Computed values

Within revPBE, B1 indium arsenide is found to have a density of states N(E) averaged over approximately EF ± 0.2 eV of 0.567 states/eV per atom and a mean carrier speed at the Fermi energy of 8.114 10⁵ m/s.